Simulation summary

## PdPtSi$_2$ in Cc, No. 9
DFT-PBE results
near-Fermi-level density of states (DOS, window half-width ≈ 0.4 eV): 0.265 states/eV per atom
total energy with respect to the P21/m-ordered phase: 3.353 meV atom⁻¹

## C2 Ga1 V1 in P3m1
revPBE results
near-Fermi-level density of states (DOS, window half-width ≈ 0.4 eV): 0.350 states/eV per atom

## Bi$_4$Sr$_3$ in Fdd2, No. 43
DFT-PBEsol results
near-Fermi-level density of states (DOS, window half-width ≈ 0.4 eV): 0.304 states/eV per atom

## ReW$_3$S$_8$ in P$\bar{6}$m2, No. 187
DFT-PBEsol results
near-Fermi-level density of states (DOS, window half-width ≈ 0.4 eV): 0.247 states/eV per atom

## ordered W$_{0.5}$Mo$_{0.5}$Ge$_{0.25}$Si$_{1.75}$ in P4mm, No. 99, ε$_{biax}$ = +2.4% in the (001) plane, all other strains zero
revTPSS results
near-Fermi-level density of states (DOS, window half-width ≈ 0.4 eV): 0.124 states/eV per atom

## W2GeSi3 in Cmmm, -3% uniaxial strain along [100], other dimensions held
DFT-PBEsol results
near-Fermi-level density of states (DOS, window half-width ≈ 0.4 eV): 0.168 states/eV per atom
E(ε) − E(0): 17.04 meV atom⁻¹
axial stress under uniaxial loading (tensile positive): -13.71 GPa

## NbHf$_2$TiS$_8$ in Cmm2, No. 35
rSCAN results
near-Fermi-level density of states (DOS, window half-width ≈ 0.4 eV): 0.432 states/eV per atom

## RuCo2Ni2Si10 in R3m
DFT-PBEsol results
near-Fermi-level density of states (DOS, window half-width ≈ 0.4 eV): 0.267 states/eV per atom

## ordered NbS$_{1.25}$Se$_{0.75}$ in P3m1, No. 156
r2SCAN+D3(BJ) results
remark: doubtful
near-Fermi-level density of states (DOS, window half-width ≈ 0.4 eV): 0.673 states/eV per atom

## Ga$_2$FeTe$_4$ in P$\bar{4}$2m, No. 111, ε$_{biax}$ = +2% in the (001) plane, all other strains zero
DFT (LDA) results
near-Fermi-level density of states (DOS, window half-width ≈ 0.4 eV): 0.475 states/eV per atom
maximum atom-resolved spin moment: 2.963 Bohr magnetons

## Al$_3$Hf$_3$C$_5$ in P6$_3$/mmc, No. 194
DFT-PBE results
near-Fermi-level density of states (DOS, window half-width ≈ 0.4 eV): 0.080 states/eV per atom

## AlRu$_2$Mn in I4/mmm, No. 139, ε$_{biax}$ = -3% in the (001) plane, all other strains zero
DFT-PBEsol results
near-Fermi-level density of states (DOS, window half-width ≈ 0.4 eV): 0.406 states/eV per atom
maximum atom-resolved spin moment: 2.282 Bohr magnetons
E(ε) − E(0): 44.95 meV atom⁻¹
mean in-plane stress σ$_∥$ (positive = tensile): -19.91 GPa

## Ti2TaVGe2Si6 in C2, -2% uniaxial strain along [010]
DFT-PBEsol results
near-Fermi-level density of states (DOS, window half-width ≈ 0.4 eV): 0.321 states/eV per atom
E(ε) − E(0): 5.894 meV atom⁻¹
axial stress under uniaxial loading (tensile positive): -6.811 GPa

## W$_2$VTiN$_2$ in C222$_1$, No. 20
DFT-PBEsol results
near-Fermi-level density of states (DOS, window half-width ≈ 0.4 eV): 0.444 states/eV per atom

## ordered W$_{0.75}$Mo$_{0.25}$Si$_2$ in C2/m, No. 12, pressurized to 8 GPa
SCAN results
near-Fermi-level density of states (DOS, window half-width ≈ 0.4 eV): 0.087 states/eV per atom

## Sn$_3$GePb$_3$ in Cm, No. 8
DFT (LDA) results
near-Fermi-level density of states (DOS, window half-width ≈ 0.4 eV): 0.138 states/eV per atom